Computed values

Crystal & Method & Result \\
\hline
in-plane Se divacancy in free-standing monolayer 2H-WSe$_2$ & HSE06 & most stable charge state for E$_F$ at midgap 0.00 e; highest stable charge state 0.00 e; lowest accessible stable charge state q -1 e \\
Pt on S's site in free-standing monolayer 2H-MoS2 & HSE06 & most stable charge state for E$_F$ at midgap 0.00 e; unique stable charge state 0.00 e \\